Simulation summary

In the lab, Cr2O3 (R-3c) shows an ordered moment of 2.76 μB (corundum, for Cr, extrapolated to 0 K). Within r2SCAN meta-GGA, Cr₂O₃ in R-3c is found to have a largest spin moment on one atom of 2.795 μB. YSc2InN4 in I-4m2 was studied in DFT (PBEsol), where its mean electron mass equals 0.28 m_e. Within DFT (PBEsol), HgZn₃Te₂Se₂ in Cm is found to have an energy of mixing from HgZn3Se4 and HgZn3Te4 in the Cm structure of 25.82 meV/atom. Within MACE-MPA-0 (machine-learned potential), the (110) surface of PdPt2Ni in Pmmm (4.5 Å film) is found to have a surface energy of 1.52 J/m2. K in Fm-3m was studied in RPBE, where its density of states within about 0.4 eV of the Fermi level equals 0.832 states/eV per atom. Within HSE06@PBE, a free-standing 2D crystal of InGaSeTe in R3m (2 layers) (remark: doubtful) is found to have an electron affinity of 4.24 eV. Within DFT (PBEsol), ZnSiN₂ in R-3m is found to have a theoretical smallest direct gap of 2.771 eV. Within DFT (PBE), BC8 Si(110) (9.4 Å film, hydrogen-capped) is found to have a surface energy relative to the bulk and H2 molecules of 0.099 J/m². A neutral W vacancy (next to 1 Ge and 9 Si) in W4Ge3Si5 in Amm2 (24-atom cell) was studied in DFT (PBEsol), where its density of states within about 0.4 eV of the Fermi level equals 0.236 states/eV per atom. Sn replacing Sc (next to 2 Se and 4 Te) in Ge₂Sc₂SeTe₄ in Cm (1 in 8) was studied in r2SCAN meta-GGA, where its lattice constant a equals 13.41 Å, its lattice constant b equals 5.808 Å, its lattice constant c equals 9.474 Å, its mean distance from the doped site to its 6 nearest neighbours equals 3.093 Å and its change in volume per atom equals 2.007 %. HfZrN2 in P-6m2 was studied in PET-MAD-S 1.6 (machine-learned potential) (remark: without LO-TO splitting), where its top optical phonon equals 646 cm-1. monoclinic CoGe in C2/m was studied in DFT (PBEsol), where its shortest distance between two atoms equals 2.348 Å.